First-principles data

At the PBEsol ΔSCF on r2SCAN+rVV10 geometries level, a C atom (in C5H12CuNO; bonded to 3 H and N; one of 2 alike) of the adsorbed product of the step Si-H* + Cu(dmap)2 → Si-Cu(dmap)* + Hdmap (dmap = 1-dimethylamino-2-propoxo) on hydrogen-passivated Si(100)-2×1 surface with a single H on every dimer atom (adsorbed at an areal density of 0.85/nm²) (remark: its lab check passed, but had no case like this; the product may have lower forms) shows an EB(C 1s) (adsorbate-free surface E_vac = 0, calibrated to one experimental line) of 290.58 eV.
At the r2SCAN level, hydrogen interstitial (H_i) in amorphous In-Si oxide with In:Si = 5:1 (remark: a learned potential made the glass; not checked against measurements; the RPA puts such levels lower in energy) shows a width (standard deviation) of the distribution of (+1/-1) transition levels over sites (charge -1 limited to the hydride form) of 0.14 eV.
According to optB88-vdW//rev-vdW-DF2, the breakup of surface-bound HCOOH into adsorbed HCO and OH fragments on the (321) face of molybdenum already carrying 3.6 N(CH3)2 per square nanometer (lateral cell area: 1.11 nm²) (remark: the same calculation in rev-vdW-DF2 missed its lab check on clean surfaces' barriers; only an estimate, as no saddle converged) has an Ea from the adsorbed reactant of 0.12 eV, a reverse activation barrier from the separately adsorbed products of 1.76 eV and a change in transition-state energy from the clean surface, with both energies relative to the gas of 0.14 eV.
At the HSE06 level, a missing Hf atom (VHf) in ordered Hf0.5Zr0.5O2 (space group Pc) (net spin moment: 1 μB for charge -3, 0 μB for charge -4) (remark: one charge is never the lowest (negative U); such energies were too low in their lab check) shows a vertical emission energy for radiative electron capture at charge state -3 of 2.17 eV and an E_abs for electron photoemission to the conduction band from q = -4 (vertical) of 5.23 eV.
According to ωB97M-V/C-PCM//B3LYP-D4, SiF3-CH2SiH3 Si-C bond oxidation by aqueous H2O2 with F⁻, cluster model of SiC or SiCO (1 mol dm⁻³ preassociated etchant, 3 further water molecules treated explicitly, oxidation in more than one elementary step) (remark: this method missed its lab check; the change with temperature is unreliable; probably too high, as this functional overestimates saddles with a long O-O bond) has a log10 of the reaction rate per bond in 1/s from the Eyring equation at 80 °C with the preassociated etchant complex at 1 M of -4.3.
According to HSE06, H interstitial near the HfSiO4–Si(001) interface (7.9 Å into the Si from interface 2 (lower Si(001) face against HfSiO4), q=+1 bonding 2 Si, q=-1 bonding 1 Si) (remark: one site in one model) has a net spin magnetic moment in charge state -1 of 0.00 Bohr magnetons, a d_min of the H atom (bond to Si, q = -1) of 1.679 Å and an IAO partial charge on H (charge state -1) of -0.24 e.
According to LDA, perovskite SrZrO3 with 6 Zr replaced by Hf in a supercell of 8 formula units (single quasirandom supercell, fully relaxed at zero pressure, P21/m phase, pseudocubic lattice parameters a ≤ b ≤ c) (remark: the same calculation in r2SCAN+rVV10 missed its lab check) has a soft-mode frequency ωs in the a direction of 136 1/cm, a frequency of the soft mode polarized along b of 194 1/cm, a frequency of the soft mode polarized along c of 194 1/cm, a relative weight of the soft mode in the phonon part of the permittivity (E ∥ a) of 0.19, a soft-mode fraction of the ionic dielectric tensor component ε_ion,bb of 0.15 and a soft-mode fraction of the ionic dielectric constant along c of 0.22.
At the HSE06 ΔSCF on r2SCAN+rVV10 geometries level, a surface O atom (bonded to H and 2 Ta, and to Zr of the adsorbate; donating an H bond to N; 1.7 Å below the adsorbate-free surface's top heavy atom) beside the adsorbed product of the step O-H* + Zr(NMe2)4 → O-Zr(NMe2)3* + HNMe2 on amorphous Ta2O5 with 4.7 OH per nm² (coverage 0.79 per nm²) (remark: its lab check passed, but had no case like this; one small patch, and a learned potential made the glass; the surface is metastable, as it has a lower form; the product may have lower forms) shows an EB(O 1s) (adsorbate-free surface E_vac = 0, calibrated to one experimental line) of 536.74 eV and a ΔBE(O 1s) vs. the substrate peak of 1.42 eV.
At the LDA level, Ca:Hf0.5Zr0.5O2 in the antipolar Pbca phase, 6.25 cation% Ca, with compensating V_O on 3.12% of O sites (in-plane cell vectors of the polar phase's (001) plane scaled by +2% biaxial strain, own orientation of lowest energy, one special quasi-random Hf15Zr15Ca2O62 cell) (remark: not checked against measurements) shows an energy referenced to the polar Pca21 film of -34.2 meV per formula unit.
At the r2SCAN level, an In atom (bonded to 5 O; to 6 O without the defect; 2.92 Å from the defect) at interstitial H (charge +1; as a hydroxyl; nearest metals Ga at 2.4 Å, Ga at 2.6 Å, Ga at 2.6 Å, In at 2.6 Å and In at 2.9 Å) in non-crystalline In–Ga–Zn oxide with [In]:[Ga]:[Zn] = 3:2:1 (remark: not checked against measurements; a learned potential made the glass; without the cell's charged background, about 0.2 eV higher per unit of positive charge; with the core hole its sign may differ) shows an initial-state In 1s core-level binding energy shift relative to the In average in the defect-free film of 0.43 eV and a defect-induced initial-state shift in the In 1s binding energy of the same atom of 0.05 eV.
According to RPBE//rev-vdW-DF2, HCOOH on ruthenium(0001) with a Me-amd precoverage of 3.1 per nm² (1.59 nm² cell, Me-amd: N,N'-dimethylacetamidinate) (remark: the same calculation in rev-vdW-DF2 missed its lab check on clean surfaces) has a chemisorption or physisorption energy (negative if bound) of 0.52 eV.
At the rev-vdW-DF2//r2SCAN+rVV10 level, the etch reaction LaCl3(s) + 3 Htfac(g) → La(tfac)3(g) + 3 HCl(g) (tfac = trifluoroacetylacetonate) of bulk LaCl3 (space group P63/m) (remark: only r2SCAN+rVV10 has a lab check's verdict) shows a ΔE_overall per atom removed of 2.20 eV.
According to HSE06 on r2SCAN geometries, a Zn atom (neighbours O at 1.91, 1.95, 1.96 and 2.13 Å; nearest metal Zn at 2.82 Å; 4.65 Å from the defect) at an O vacancy (charge +1; the missing O was bonded to 1 Ga and 2 Zn; nearest metals Ga at 1.6 Å, Zn at 1.9 Å, Zn at 2.1 Å, Ga at 2.9 Å and Zn at 3.4 Å) in Ga-Zn-O in the amorphous phase (Ga:Zn at. ratio 1:2) (remark: a learned potential made the glass; this form is never the stable one in HSE06) has a s-orbital spin population in the atom's PAW sphere of 0.002 electrons, a l = 1 projected spin population in the atom's PAW augmentation sphere of 0.002 electrons and a net spin of d character in the atom's projector augmented-wave sphere of 0.001 electrons.
At the r2SCAN+rVV10 level, wurtzite ZnO with La on 12.5% of the cation sites and compensating vacancies on 6.25% of the cation sites (stress-free, one quasi-random Zn39La6O48 cell, uniform polarization reversal through the layered hexagonal structure) shows a V‡ per cation site of 23.88 Å^3, a c/a ratio at the saddle point of 1.339 and a calculated bandgap (at the transition state) of 1.6 eV.
At the r2SCAN level, substitutional Ru on the Al sublattice at the NiAl(110)/N-terminated wurtzite AlN(000-1) coincidence interface (substituting for Al 2.8 Å from the interface plane, one solute atom per 0.93 nm², matched at 8:11 surface cells, rotated by 12.4°, AlN strained by 3.7% and -2.7%) (remark: not checked against measurements; an idealized interface, with no sites tried inside the AlN) shows an E_seg relative to a substitutional site in bulk NiAl (negative if bound) of -0.16 eV.
At the ωB97M-V//ωB97X-D3(BJ) level, the gas-phase addition Mo((CH3)3CN)2(N(CH3)2)2 + N2H4 → Mo((CH3)3CNH)((CH3)3CN)(N(CH3)2)2(NH2NH) (remark: not checked against measurements) shows an activation enthalpy ΔH‡ at 298 K for the singlet pathway from isolated reactants of 98.4 kJ/mol.
At the rev-vdW-DF2 level, a bilayer of GaSe-type GaInTe2 (Te-In-Ga-Te from the bottom) on GaSe-type GaInTe2 (Te-Ga-In-Te from the bottom) in AbbA CbbC stacking (sites lettered from the bottom, anions in capitals) (remark: not checked against measurements) shows an interlayer shear frequency ωS in the rigid-layer model of 12.9 1/cm and an ω_LBM (rigid layers) of 20.1 1/cm.
At the harmonic transition-state theory on r2SCAN+rVV10//rev-vdW-DF2 level, CH2C(C)CH2* → CH2C(C)CH* + H* on Al/Ru-terminated RuAl(110) (remark: the same calculation in rev-vdW-DF2 missed its lab check on barriers; the slab's lower magnetic state isn't used) shows a log10 kf(200 °C) in s⁻¹ of 7.5, a log10 kf(300 °C) in s⁻¹ of 8.4, a log10 kf(400 °C) in s⁻¹ of 9.1 and a log10(k_rev/s⁻¹) at 300 °C, per site at unit coverages of 6.0.
At the PBE0-D3(BJ)/SMD//B3LYP-D4 with no outer waters level, the aqueous half-reaction [WO2Cl(OH)2(H2O)]⁻ + H⁺ + e⁻ ⇌ [WOCl(OH)3(H2O)]⁻ (remark: the same calculation in ωB97M-V/SMD missed its lab check; the method's mean absolute error on like measurements is 0.38 V) shows a standard potential E° vs. SHE of -0.48 V.
At the PBEsol level, perovskite SrTiO3:Ba,Zr (2 Ba_Sr + 2 Zr_Ti per 8 f.u.) (single SQS, unstressed, space group Cc (No. 9), a ≤ b ≤ c (pseudocubic), single-domain, T = 0 K, strain held fixed) (remark: the same calculation in r2SCAN+rVV10 missed its lab check; the cell is polar, so this may be a frozen ferroelectric's response; omits the quantum motion that keeps real SrTiO3 non-polar) shows an average total (electronic + ionic) dielectric constant of 67.6, a static dielectric constant along a of 79.7, a static εr along b of 79.7 and a total (ionic + electronic) dielectric constant in the c direction of 43.5.
According to r2SCAN on r2SCAN+rVV10 geometries, the reaction Ti-O + CH3OH → Ti-OCH3 + H-O of one molecule with one Ti-O bond in amorphous TiO2 (at one 1.93 Å bond picked for a low product, with the attacked Ti bonded to 5 O, and the leaving O to 2 Ti at an angle of 155° to the bond) (remark: not checked against measurements; a learned potential made the glass; other bonds change too; the search is unsure in glasses with a metal; includes a lasting rearrangement of the glass) has a pre-reactive complex energy relative to the separated reactants (free molecule and empty glass) of 0.21 eV.
According to HSE06, a defect pair of a N antisite on the O site and a N antisite on the O site (NO–NO) in sinoite (disilicon dinitride oxide) (charge -1, spin 1/2, about Cs symmetry, nucleus: Si with 1 O at 1.62 Å and 3 N at 1.72 to 1.73 Å, 3.14 Å from the atom with the most spin, mean of 2 alike) (remark: this charge is never the stable one) has a site spin magnetisation (Voronoi-cell integration) of 0.000 electrons.
According to PBEsol, Al_5 cluster on the hydroxylated (-111) surface of monoclinic HfO2 with 2.3 nm⁻² terminal OH and 2.3 nm⁻² bridging OH (lowest-energy structure found, unreacted with the surface) (remark: the same calculation in r2SCAN+rVV10 missed its lab check) has a binding energy per atom relative to isolated adatoms (positive = bound) of 0.47 eV, a detachment energy of one atom to an isolated adatom of 0.63 eV, a ΔE per atom relative to bulk metal of 1.04 eV and an Eb/n relative to isolated gas-phase atoms (positive = bound) of 2.77 eV.
According to HSE06 on r2SCAN geometries, an O atom (bonded to 3 Ga and 1 Zn; to 2 Ga and 1 Zn without the defect; 3.80 Å from the defect) at an O vacancy holding two H (charge 0; as two H on metals; the missing O was bonded to 2 Ga and 1 Zn; nearest metals Ga at 2.0 Å, Zn at 2.0 Å, Ga at 2.3 Å, Ga at 3.2 Å and Ga at 3.2 Å) in amorphous Ga-Zn oxide (Ga:Zn = 2:1) (remark: such values missed their lab check; a learned potential made the glass) has an oxygen-17 quadrupolar coupling C_Q of 2.14 MHz.
According to RPBE, Cu substituting for Si at the Σ9 (221)[1-10] symmetric tilt grain boundary in fluorite CoSi2 (one solute per 1.27 nm² of boundary area) (remark: not checked against measurements) has an energy of the solute at its most stable segregation site minus that on a substitutional site in bulk CoSi2 of -0.53 eV.
According to RPBE//r2SCAN+rVV10, the reaction Ga(HCOO)2* + F* + HCOOH(g) → Ga(HCOO)3* + HF(g) at the added Ga atom (originally bonded to 6 F) on GaF3(01-12) + 1 GaF3 unit (A = 2.01 nm² per surface cell) (remark: not checked against measurements; a state is an ion pair, not a neutral adsorbed molecule; a state may be metastable) has a ligand-uptake reaction energy of 0.36 eV.
At the PBE0-D3(BJ)/SMD//B3LYP-D4 level, the Si–O bond-breaking reaction of the SiO2 model cluster Si(OH)2F-OSiH3 with HF and AcOH in water (3 additional explicit water molecules, 1 M preassociated etchant, associative pathway) (remark: this method missed its lab check) shows a ΔG(separated reactants → reactant complex) at 25 °C of 8.1 kJ/mol.
According to rev-vdW-DF2, the band of the O-H stretch of weakly hydrogen-bonded OH bonded to two Al (one mode per cell) at the reacting site after the step O-H* + MoOCl4 → O-MoOCl3* + HCl on surface-hydroxylated α-Al2O3(0001) with bridge-bonded OH at an areal density of 15.3 nm⁻² (A_cell = 1.4 nm²) (remark: the product may have lower forms) has a mean length of the bonds involved in the stretch of 0.978 Å.
At the r2SCAN+rVV10 level, polar orthorhombic ZrO2 (space group Pca2_1) with 3.12% of the cations replaced by Ba and 3.12% by Mo (mechanically free, single Zr30BaMoO64 SQS, monodomain, long axis as 1, polarization as 3, sign of P taken from the fluorite reference) (remark: not checked against measurements) shows an effective d33,f of a film clamped by its substrate, along c of -6.80 pm/V.
According to RPBE//rev-vdW-DF2, bond cleavage in HCOOH* yielding HCOO* and H* on the (111) facet of Ir after preadsorption of 1.9 C5H4Et per nm² (lateral cell area: 1.61 nm²) (remark: not checked against measurements) has a ΔrE for separately adsorbed species of -0.59 eV.
According to optB86b-vdW on r2SCAN geometries, a Na atom occupying a Ti lattice site (NaTi) in Ru-Ti compound RuTi (space group Pm-3m) (remark: not checked against measurements; may not be converged with the cell's size) has a defect formation energy of dissolved Na, chemical potentials fixed by bulk Na and bulk Ti of 3.25 eV.
At the DD-RSH-CAM level, a Mo atom occupying a Ge lattice site (MoGe) in ordered GeSe0.25S0.75 (space group P-1) (alloy with ordered site occupancy, 2i crystallographic site with 3 adjacent sulfur atoms, 2.44 Å away on average) shows a Mo–S nearest-neighbour bond length for charge -2 of 2.43 Å and a Mo displacement from the ideal lattice site, charge state -2 of 0.86 Å.